RbCu₃O₂ in P3̄m1 / r²SCANh / computed band gap 2.46 eV